DFT results

tetragonal Ga2Se2Te in I41md, no. 109, +0.75% biaxial strain in the (001) plane | r2SCAN+D3(BJ) | electron effective mass m* 0.42 mₑ
monoclinic ordered Cd2Ge0.5Si0.5O4 in P2/m, no. 10 | rev-vdW-DF2 | electron effective mass m* 0.15 mₑ
SrPb3Po4 in Pm-3m | vdW-DF-C09 | electron effective mass m* 0.08 mₑ
hexagonal BaCaNH in P63mc, no. 186, +1.2% uniaxial strain along [0001] | TASK | electron effective mass m* 2.72 mₑ
tetragonal K2NaHfOF5 in I4mm, no. 107 | r2SCAN | electron effective mass m* 0.55 mₑ
rhombohedral HfSeBr2 in R3m, no. 160 | LDA (remark: doubtful: it relaxed to a cell whose proportions differ from the given one's by over 8%) | electron effective mass m* 1.39 mₑ
trigonal Zn3Se2Te in P3m1, no. 156 | HSE06 | electron effective mass m* 0.13 mₑ
C4H5BrClN3 in P-1, +4.5% biaxial strain in the (001) plane, other dimensions held | HSE06+D3 | electron effective mass m* 3.85 mₑ